With r2SCAN, we obtain for trigonal Al6C6Ca2Sr [#164] a shear modulus μ of 114 GPa and an elastic modulus of 264 GPa.

With r2SCAN, we obtain for BaSc3Ru2Ge [I4/mmm] a B_0 of 72 GPa.

With r2SCAN, we obtain for Zr36Au17C18S [P-6m2] a B_0 of 155 GPa.

With RPBE, we obtain for tetragonal CoPt5ScSn(112) surface [#123] a ΔE_H (RPBE) of -0.50 eV, a RPBE E_ad(OH) of -0.35 eV and a relative adsorption energy E_ad(H) − E_ad(OH) at the RPBE level of -0.15 eV.

With HSE06+D3, we obtain for triclinic BiO4Se [#2] a theoretical minimum vertical gap between the valence and conduction bands of 4.33 eV, a theoretical fundamental gap including spin–orbit effects of 3.66 eV, a D_calc of 6.53 g/cm³ and a signed distance to the hull of all other phases (positive above) of 145 meV/atom.

With r2SCAN, we obtain for MgWO4 [C2/m] a shear modulus μ of 28 GPa and an elastic modulus of 76 GPa.

Calculations on Ir5Si3 [P63/mmc] with r2SCAN yield a net magnetization of 0.00 Bohr magnetons per atom.

Calculations on monoclinic Ca2O12Re3 [#15] with r2SCAN yield a B_0 of 45 GPa.

Calculations on the (110) surface of W3Ni2CP [Fd-3m] (no spin) with r2SCAN yield an E_surf of 2.77 J/m2.

With r2SCAN+rVV10, we obtain for triclinic As4GaIn3Te4Zn4 [#1] a shear modulus μ of 27 GPa and an elastic modulus of 70 GPa.

With r2SCAN, we obtain for tetragonal LuOs2Re3Ta4(001) surface [#123] a work function Φ of 2.37 eV.

Calculations on tetragonal BeLa2N3Sr [#123] with PBEsol yield a theoretical band gap of 0.00 eV.

With r2SCAN, we obtain for YTeCl [Pnma] a net magnetization of 0.00 Bohr magnetons per atom.

Calculations on CeNiGa [Pnma] with r2SCAN yield a shear modulus μ of 31 GPa and an elastic modulus of 80 GPa.

With r2SCAN+rVV10, we obtain for RuC2O2I2 [P-1] a formation energy of -0.66 eV per atom.

With r2SCAN, we obtain for B20 cobalt monogermanide (remark: the magnetic order is undecided) a highest magnetic moment on any atom of 0.50 Bohr magnetons, a magnetic polarization J of 0.00 T, an absolute spin polarisation at the Fermi level of 0.00 % and an energetic preference for ferromagnetism over the lowest-lying alternative ordering of -2.5 meV per magnetic atom.

With HSE06, we obtain for AgZnSiO2(BO3) [I-4] a theoretical band gap of 3.84 eV.

With HSE06, we obtain for rhombohedral Ge2Li3S8Y7 [#160] a theoretical band gap of 0.00 eV.

Calculations on CaGeSiO5 [Pbam] with a learned potential, on a structure that the potential relaxed and DFT didn't yield a MLIP-relaxed volume (no DFT relaxation) of 10.03 Å^3/atom, a MLIP formation energy (MLIP-relaxed structure, no DFT relaxation) of -2.814 eV per atom and a MLIP energy above competing phases (MLIP-relaxed structure, no DFT relaxation) of 85 meV/atom.

With r2SCANh, we obtain for triclinic Be8BiGe8P15 [#1] a theoretical band gap of 1.07 eV.

With r2SCAN, we obtain for LiYMo6Se8 [P1] a cell volume per atom of 20.8 Å^3/atom.

Calculations on orthorhombic KN9Sc6Zr2 [#65] with r2SCAN yield a D_calc of 4.33 g/cm³, a signed distance to the hull of all other phases (positive above) of 147 meV/atom and an atomisation energy per atom of 6.23 eV per atom.

With r2SCAN, we obtain for tetragonal zinc silicon nitride (ZnSiN2) [#92] an electronic contribution to the dielectric constant from r2SCAN of 4.68.

Calculations on tetragonal Be2Li2O3 [#96] with r2SCAN yield a formation energy of -2.55 eV per atom.